First-principles data

- clean (100) surface of germanium with p(2×2) ordering of buckled dimers, O atom (bonded to 2 O) of intact adsorbed O3, surface coverage 0.78 nm⁻²: PBEsol ΔSCF on r2SCAN+rVV10 geometries (remark: not checked against measurements; at best metastable, as a reacted form is lower; less sure, as electrons probably drifted into a level that the hole pulls down) O 1s core-level shift relative to O bonded to 2 O in gas-phase O3 -9.29 eV
- amorphous 1:1:4 indium-gallium-zinc oxide, O atom (neighbours Ga at 1.83 Å (which has 4 O), Zn at 1.93 Å (4 O), Zn at 1.94 Å (4 O)), defect-free quenched configuration #5: r2SCAN ΔSCF (remark: not checked against measurements; a learned potential made the glass) EB(O 1s) − ⟨EB(O 1s, defect-free film)⟩ -0.16 eV
- amorphous 2:1:2 indium-gallium-zinc oxide, O atom (neighbours Zn at 1.91 Å (which has 4 O), Ga at 1.94 Å (5 O), Ga at 1.97 Å (5 O), Zn at 2.25 Å (5 O)), defect-free quenched configuration #6: HSE06 ΔSCF on r2SCAN geometries (remark: not checked against measurements; a learned potential made the glass) EB(O 1s) − ⟨EB(O 1s, defect-free film)⟩ -0.28 eV
- β-Ga2O3 (space group C2/m), substitutional fluorine impurity at the oxygen site complexed with a substitutional beryllium impurity at the gallium site, charge 0, on the Ga site with 4 O at 1.84 to 1.87 Å and the O site with 3 Ga at 1.84 to 1.94 Å, atom: O with 1 Be at 1.61 Å and 3 Ga at 2.03 to 2.07 Å, 1.6 Å from the defect: PBEsol ΔSCF on r2SCAN geometries (remark: such values missed their lab check) O 1s BE shift referenced to the same crystallographic site in the pristine host -0.33 eV, O 1s core-level binding energy shift relative to the average over O sites in the perfect crystal -0.22 eV
- a-HfO2 on a-In3GaZn2O8, O atom (bonded to 1 H at 0.96 Å and 2 Hf at 2.15 to 2.25 Å; bonded to the added H; 1.0 Å into the amorphous HfO2 from the interface) at an O vacancy with added NH (charge +6; 0.7 Å into the amorphous In3GaZn2O8 from the interface) in a stack: r2SCAN ΔSCF on HSE06 geometries (remark: atoms' shifts narrowly missed their lab check; one small model of the interface; includes a wider rearrangement of the stack; atoms move off their sites; the passivant doesn't stay bonded at the defect; a lower structure may be missing) O 1s chemical shift relative to the same atom in the absence of the defect 3.01 eV
- a-HfO2 on a-InGaZn4O7, O atom (bonded to 1 Ga at 1.85 Å and 3 Zn at 2.06 to 2.18 Å; 4.9 Å from the defect's centre; 5.9 Å into the amorphous InGaZn4O7 from the other interface) at an O vacancy (charge +2; 5.5 Å into the amorphous InGaZn4O7 from the interface) in a stack: r2SCAN ΔSCF on HSE06 geometries (remark: atoms' shifts narrowly missed their lab check; one small model of the interface; includes a wider rearrangement of the stack) O 1s chemical shift relative to the same atom in the absence of the defect 0.65 eV
- amorphous In-Ga-Zn oxide (In:Ga:Zn = 4:1:1), O atom (neighbours Ga at 1.80 Å (which has 4 O), In at 2.08 Å (5 O), In at 2.11 Å (6 O)), defect-free, quenched sample 5: LAK ΔSCF on r2SCAN geometries (remark: not checked against measurements; a learned potential made the glass) EB(O 1s) − ⟨EB(O 1s, defect-free film)⟩ 0.28 eV
- α-quartz SiO2 (space group P3221), Ge on Si's site next to interstitial Cu, charge +1, atom: O with 1 Si at 1.66 Å, 1 Ge at 1.79 Å and 1 Cu at 1.92 Å, 1.8 Å from the defect: PBEsol ΔSCF on r2SCAN geometries (remark: such values missed their lab check) O 1s core-level shift (CLS) referenced to the ideal bulk crystal 1.55 eV
- hydroxylated hexagonal La2O3(0001), with 10.0 OH per nm², surface O atom (bonded to 3 La, and to Al of the adsorbate; 0.3 Å below the adsorbate-free surface's top heavy atom) beside the adsorbed product of the step O-H* + AlCl3 → O-AlCl2* + HCl, coverage 0.83 per nm²: r2SCAN ΔSCF on r2SCAN+rVV10 geometries (remark: its lab check passed, but had no case like this; one of several forms of this termination; the surface is metastable, as it has a lower form; the substrate's O line converged slowly; the product may have lower forms; a little less sure, as it converged slowly) oxygen 1s core-electron binding energy shift (ΔCEBE) from the same level in the substrate 0.82 eV, screening component of the substrate-referenced oxygen 1s binding-energy shift 0.73 eV
- amorphous 5:1:3 indium-gallium-zinc oxide, O atom (neighbours Zn at 1.88 Å (which has 4 O), In at 2.05 Å (5 O), In at 2.09 Å (6 O); 3.1 Å from the defect) at interstitial H (charge -1; as H on metal; nearest metals In at 1.8 Å, In at 2.0 Å, Zn at 2.5 Å, Zn at 2.7 Å and In at 2.9 Å): r2SCAN ΔSCF (remark: not checked against measurements; a learned potential made the glass; usually not the lowest form at this charge; without the cell's charged background, about 0.2 eV higher per unit of positive charge) EB(O 1s) − ⟨EB(O 1s, defect-free film)⟩ -0.33 eV
- SiO2 film on the Si(001) substrate in model 2, O atom (bonded to 2 Si at 1.62 to 1.64 Å with an angle of 133°; 2.6 Å from the defect's centre; 1.5 Å into the amorphous SiO2 from the interface) at interstitial H (charge 0; spin moment 1 μB; 0.1 Å into the Si from the interface) in a stack: HSE06 ΔSCF (remark: atoms' shifts narrowly missed their lab check; one small model of the interface; the mean of any spin-split line) O 1s chemical shift relative to the same atom in the absence of the defect 0.16 eV
- amorphous SiO2 on amorphous InGaZnO4, O atom (bonded to 2 Ga at 1.81 to 1.82 Å with an angle of 151°; 1.9 Å from the defect's centre; 3.9 Å into the amorphous InGaZnO4 from the interface) at a Ga vacancy with added 2 H (charge -1; 2.4 Å into the amorphous InGaZnO4 from the interface) in a stack: HSE06 ΔSCF (remark: atoms' shifts narrowly missed their lab check; one small model of the interface; includes a wider rearrangement of the stack; atoms move off their sites) O 1s CLS vs. mean BE inside defect-free a-InGaZnO4 -0.21 eV
- amorphous indium-gallium oxide (3:1 In:Ga), O atom (neighbours Ga at 1.87 Å (which has 4 O), In at 2.19 Å (6 O), In at 2.33 Å (6 O), In at 2.46 Å (7 O)), defect-free quenched configuration #7: LAK ΔSCF on r2SCAN geometries (remark: not checked against measurements; a learned potential made the glass) EB(O 1s) − ⟨EB(O 1s, defect-free film)⟩ 0.02 eV
- amorphous HfO2 on monolayer WS2, O atom (bonded to 3 Hf at 1.98 to 2.20 Å; 2.4 Å from the defect's centre; 2.6 Å into the amorphous HfO2 from the interface) at an O dangling bond (backed by three Hf) (charge -1; 1.6 Å into the amorphous HfO2 from the interface) in a stack: r2SCAN ΔSCF on HSE06+D3(BJ) geometries (remark: atoms' shifts narrowly missed their lab check; one small model of the interface) O 1s chemical shift relative to the same atom in the absence of the defect -0.20 eV
- bare Cu2O(111) surface, O atom (bonded to H and C, and to Cu of the surface; donating an H bond to O) of intact adsorbed MeOH, surface coverage 0.81 nm⁻²: r2SCAN ΔSCF on r2SCAN+rVV10 geometries (remark: not checked against measurements; another termination may be more stable; the surface is metastable, as it has a lower form; includes a rearrangement of the slab) ΔBE(O 1s) vs. O bonded to H and C in MeOH(g) -0.16 eV, initial-state part of the O 1s shift (relative to O bonded to H and C in gaseous MeOH) 2.50 eV, final-state (screening) part of the O 1s shift (relative to O bonded to H and C in gaseous MeOH) -2.66 eV
- Ru(0001) with a quarter monolayer of atomic oxygen adsorbed at hcp hollows in a (2×2) arrangement, O atom (bonded to C, and to Ru of the surface; one of 3 alike) of intact adsorbed Co(CO)3(NO), surface coverage 0.99 nm⁻²: RPBE ΔSCF on r2SCAN+rVV10 geometries (remark: not checked against measurements) O 1s BE shift (after adding the work function of the surface without adsorbates, reference: O attached to C in Co(CO)3(NO) vapor) -3.85 eV
- Al2O3/4H-SiC(0001) stack, O atom (bonded to 3 Al at 1.76 to 1.89 Å; 3.9 Å from the defect's centre; 4.3 Å into the amorphous Al2O3 from the interface at the C face (000-1) of 4H-SiC) at an O vacancy (charge 0; 2.1 Å into the amorphous Al2O3 from the interface at the C face (000-1) of 4H-SiC) in a stack: PBEsol ΔSCF on HSE06 geometries (remark: atoms' shifts narrowly missed their lab check; one small model of the interface) O 1s chemical shift relative to the same atom in the absence of the defect 0.11 eV, O 1s initial-state shift referenced to the same atom without the defect 0.13 eV, final-state contribution to the O 1s core-level shift relative to the same atom without the defect -0.02 eV
- TiSi2(001) (Strukturbericht C54, clean surface), O atom (bonded to C; O-C 1.15 Å; one of 2 alike) of intact adsorbed Mo(CO)6, surface coverage 0.64 nm⁻²: r2SCAN ΔSCF on r2SCAN+rVV10 geometries (remark: not checked against measurements; the thin slab distorts; the surface is metastable, as it has a lower form; at best metastable, as a reacted form is lower; a charge-transfer final state, so the main line may lie higher) O 1s XPS chemical shift (work function of the adsorbate-free surface added) from O bound to C in gas-phase molybdenum hexacarbonyl -3.31 eV, final-state (screening) part of the O 1s shift (relative to O bonded to C in gaseous hexacarbonylmolybdenum, after adding the adsorbate-free surface's work function) -2.12 eV
- amorphous In-Ga oxide (In:Ga = 1:1), O atom (of those within 4 Å) whose 1s level changes most at an O vacancy (charge +2): r2SCAN ΔSCF (remark: not checked against measurements; a learned potential made the glass; without the cell's charged background, about 0.2 eV higher per unit of positive charge; some sites aren't minima in HSE06; some sites include a lasting rearrangement of the glass) mean O 1s core-level binding-energy shift over 38 sites (relative to the O mean in the defect-free film) 0.33 eV, lowest O 1s core-level shift among 38 sites, relative to the mean O 1s binding energy of the defect-free film -0.83 eV, highest O 1s core-level shift among 38 sites, relative to the mean O 1s binding energy of the defect-free film 1.23 eV, mean O 1s binding-energy shift of the 10 sites coordinated by 2 In and 1 Ga, referenced to the mean for O in the defect-free film 0.20 eV, mean O 1s binding-energy shift of the 3 sites coordinated by 2 In and 2 Ga, referenced to the mean for O in the defect-free film 0.95 eV, O 1s BE shift vs. the defect-free film's O mean (average of the 3 sites with 3 In as bonded neighbors) -0.15 eV
- ZrSiO4 (space group I41/amd), substitutional phosphorus impurity at the silicon site complexed with a substitutional lanthanum impurity at the zirconium site, charge 0, atom: O with 1 P at 1.55 Å and 2 Zr at 2.22 to 2.31 Å, 1.5 Å from the defect: HSE06 ΔSCF on r2SCAN geometries (remark: such values missed their lab check) O 1s core-level shift (CLS) referenced to the ideal bulk crystal 1.08 eV
- sandwich of non-crystalline SiO2 between tungsten (110) slabs enriched in oxygen by 1.8 atoms per nm², O atom (bonded to 1 Si at 1.64 Å and 2 W at 2.07 to 2.20 Å; 2.5 Å from the defect's centre; 1.6 Å into the amorphous SiO2 from the electrode's outer plane) at a W vacancy (in the electrode's outer plane) in a stack: LAK ΔSCF on r2SCAN geometries (remark: atoms' shifts narrowly missed their lab check; one small model of the interface; the stack has a lower, rebuilt form; the shift's zero is unsure by a few tenths of an eV) O 1s binding energy shift with respect to the average in defect-free amorphous SiO2 at 3–5.5 Å from the metal -1.25 eV
- a-Al2O3 on a-InGaZnO4, O atom (bonded to 1 H at 0.96 Å, 1 Zn at 1.96 Å and 2 In at 2.20 to 2.36 Å; bonded to the added H; 3.1 Å into the amorphous InGaZnO4 from the interface) at an O vacancy with added H (charge +3; 2.1 Å into the amorphous InGaZnO4 from the interface) in a stack: PBEsol ΔSCF on HSE06 geometries (remark: atoms' shifts narrowly missed their lab check; one small model of the interface; includes a wider rearrangement of the stack; an unsure alignment; atoms move off their sites; the passivant doesn't stay bonded at the defect) O 1s CLS vs. mean BE inside defect-free a-InGaZnO4 2.33 eV, initial-state contribution to the O 1s core-level shift relative to the mean line position inside defect-free amorphous InGaZnO4 1.49 eV, final-state contribution to the O 1s core-level shift relative to the mean line inside defect-free amorphous InGaZnO4 0.84 eV
- amorphous 1:1:2 indium-gallium-zinc oxide, O atom (neighbours Zn at 1.91 Å (which has 4 O), Zn at 1.96 Å (5 O), Zn at 2.03 Å (4 O), Zn at 2.05 Å (4 O); 2.58 Å from the defect) at interstitial H (charge -1; as H on metal; nearest metals Zn at 1.8 Å, Zn at 1.8 Å, Zn at 2.5 Å, Zn at 2.7 Å and In at 3.0 Å): HSE06 ΔSCF on r2SCAN geometries (remark: not checked against measurements; a learned potential made the glass; usually not the lowest form at this charge; without the cell's charged background, about 0.2 eV higher per unit of positive charge) EB(O 1s) − ⟨EB(O 1s, defect-free film)⟩ -0.37 eV
- NH2/H-terminated Si(100)-(2×1) (one of each per dimer, all NH2 on the same side of the dimer row), O atom (bonded to C and Al; accepting an H bond from N) of intact adsorbed AlMe2(OiPr), surface coverage 0.85 nm⁻²: r2SCAN ΔSCF on r2SCAN+rVV10 geometries (remark: not checked against measurements) O 1s CLS vs. the central O of C–O–Al in gaseous Me2AlOiPr -2.13 eV, initial-state part of the O 1s shift (relative to O bonded to C and Al in gaseous AlMe2(OiPr)) -0.73 eV, final-state (screening) part of the O 1s shift (relative to O bonded to C and Al in gaseous AlMe2(OiPr)) -1.40 eV
- amorphous In-Zn oxide (In:Zn = 2:1), O atom (neighbours Zn at 2.04 Å (which has 4 O), In at 2.12 Å (5 O), In at 2.31 Å (5 O); 2.66 Å from the defect) at interstitial H (charge -1; as H on metal; nearest metals In at 1.9 Å, In at 2.0 Å, In at 2.2 Å, In at 3.0 Å and Zn at 3.3 Å): HSE06 ΔSCF on r2SCAN geometries (remark: not checked against measurements; a learned potential made the glass; usually not the lowest form at this charge; includes a lasting rearrangement of the glass; without the cell's charged background, about 0.2 eV higher per unit of positive charge) EB(O 1s) − ⟨EB(O 1s, defect-free film)⟩ -0.83 eV
- clean monoclinic ZrO2(-111) slab, O atom (in C9H21O3Ti; bonded to C and Ti) of reacted Ti(OiPr)4 (split into C9H21O3Ti (on O and Zr) and C3H7O (on Zr)), surface coverage 0.56 nm⁻²: HSE06 ΔSCF on r2SCAN+rVV10 geometries (remark: not checked against measurements; other products may be lower) O 1s binding energy shift referenced to the O bonded to C and Ti in gas-phase TTIP 0.15 eV
- amorphous gallium-zinc oxide (1:2 Ga:Zn), O atom (neighbours Zn at 1.89 Å (which has 4 O), Zn at 1.98 Å (4 O), Zn at 2.04 Å (3 O), Zn at 2.14 Å (4 O); 2.98 Å from the defect) at interstitial H (charge -1; as H on metal; nearest metals Zn at 1.6 Å, Zn at 1.8 Å, Ga at 3.2 Å, Ga at 3.4 Å and Zn at 3.5 Å): LAK ΔSCF on r2SCAN geometries (remark: not checked against measurements; a learned potential made the glass; usually not the lowest form at this charge; includes a lasting rearrangement of the glass; without the cell's charged background, about 0.2 eV higher per unit of positive charge) EB(O 1s) − ⟨EB(O 1s, defect-free film)⟩ -0.34 eV
- cubic Y2O3 (space group Ia-3), Ca on Y's site next to Hf on Y's site, charge 0, on the Y site with 6 O at 2.25 to 2.33 Å and the Y site with 6 O at 2.28 Å, atom: O with 1 Hf at 2.05 Å, 2 Y at 2.28 to 2.37 Å and 1 Ca at 2.46 Å, 2.1 Å from the defect: PBEsol ΔSCF on r2SCAN geometries (remark: such values missed their lab check) O 1s core-level shift (CLS) referenced to the ideal bulk crystal 0.14 eV
- nitrided SiO2 layer on the basal faces of 4H-SiC, O atom (bonded to 1 C at 1.42 Å and 1 Si at 1.62 Å with an angle of 138°; 3.0 Å from the defect's centre; 0.6 Å into the amorphous SiO2 from the interface at the C face (000-1) of 4H-SiC) at interstitial H (charge +1; 0.2 Å into the amorphous SiO2 from the interface at the C face (000-1) of 4H-SiC) in a stack: PBEsol ΔSCF on HSE06 geometries (remark: atoms' shifts narrowly missed their lab check; one small model of the interface) O 1s CLS vs. mean BE inside defect-free a-SiO2 0.19 eV, initial-state contribution to the O 1s core-level shift relative to the mean line position inside defect-free amorphous SiO2 0.99 eV, final-state contribution to the O 1s core-level shift relative to the mean line inside defect-free amorphous SiO2 -0.80 eV
- amorphous gallium-zinc oxide (1:5 Ga:Zn), O atom (neighbours Ga at 1.87 Å (which has 4 O), Zn at 1.91 Å (4 O), Zn at 2.02 Å (5 O); 2.56 Å from the defect) at an O vacancy with one H 2.5 Å away (charge -1; as H on metal; the missing O was bonded to 1 Ga and 3 Zn; the metals nearest to the vacant site are Ga at 1.6 Å, Zn at 1.6 Å, Zn at 1.7 Å, Zn at 2.5 Å and Ga at 3.2 Å): r2SCAN ΔSCF (remark: not checked against measurements; a learned potential made the glass; metals trap two of the electrons, and in HSE06 such forms are almost never as stable as charge +1; without the cell's charged background, about 0.2 eV higher per unit of positive charge) EB(O 1s) − ⟨EB(O 1s, defect-free film)⟩ -1.16 eV
- amorphous In-Ga-Zn oxide (In:Ga:Zn = 3:2:1), O atom (neighbours Ga at 1.88 Å (which has 4 O), Ga at 2.01 Å (5 O), In at 2.13 Å (5 O), In at 2.48 Å (5 O); 3.34 Å from the defect) at an O vacancy holding one H (charge +1; as H on metal; the missing O was bonded to 1 In, 1 Ga and 2 Zn; nearest metals In at 2.0 Å, Zn at 2.1 Å, Zn at 2.3 Å, Ga at 2.5 Å and In at 3.6 Å): r2SCAN ΔSCF (remark: not checked against measurements; a learned potential made the glass; includes a lasting rearrangement of the glass; without the cell's charged background, about 0.2 eV higher per unit of positive charge) EB(O 1s) − ⟨EB(O 1s, defect-free film)⟩ 0.90 eV
- amorphous gallium-zinc oxide (2:1 Ga:Zn), O atom (neighbours Ga at 1.86 Å (which has 4 O), Ga at 1.87 Å (4 O), Ga at 1.92 Å (4 O); 3.98 Å from the defect) at an O vacancy holding one H (charge +1; as H on metal; the missing O was bonded to 2 Ga and 1 Zn; nearest metals Ga at 1.7 Å, Zn at 2.0 Å, Ga at 2.5 Å, Zn at 2.9 Å and Ga at 3.1 Å): r2SCAN ΔSCF (remark: not checked against measurements; a learned potential made the glass; includes a lasting rearrangement of the glass; without the cell's charged background, about 0.2 eV higher per unit of positive charge) EB(O 1s) − ⟨EB(O 1s, defect-free film)⟩ 0.43 eV